Calculated properties

Mg2SnSiN4 (I-42m) was studied in r²SCAN, where its powder d_eff equals 0.39 pm/V, its maximum second-order NLO coefficient d for co-polarized fundamental and SH waves equals 0.53 pm/V and its Miller coefficient equals 0.006 pm/V.

Within r²SCAN, Al4CO4 (Cmc2_1) is found to have a powder d_eff of 0.79 pm/V, a maximum second-order NLO coefficient d for co-polarized fundamental and SH waves of 1.31 pm/V and a Miller coefficient of 0.078 pm/V.

Within r²SCAN, Al5O3N3 (Pmm2) is found to have a powder d_eff of 0.31 pm/V, a maximum second-order NLO coefficient d for co-polarized fundamental and SH waves of 0.70 pm/V and a Miller coefficient of 0.023 pm/V.

ordered Ga0.25Al0.75N (Cm) was studied in r²SCAN, where its powder d_eff equals 1.07 pm/V, its maximum second-order NLO coefficient d for co-polarized fundamental and SH waves equals 1.70 pm/V and its Miller coefficient equals 0.025 pm/V.